a Si dangling bond (backed by one Ge, one O and one Si) near the interface of HfO2/SiO2 on Si0.75Ge0.25(001) strained to Si, 0.6 Å into the Si0.75Ge0.25 from interface 1, the upper (001) face of Si0.75Ge0.25 against SiO2, total charge 0, reaction: Si• + NH3 → Si-NH2 + H / HISS (remark: one path at one site in one model; the bonds that change differ from those named; the released atom ends up bonded, not free; the products have a lower arrangement; not checked against measurements) / final-state energy relative to the isolated neutral dangling bond and gas-phase NH3: 0.31 eV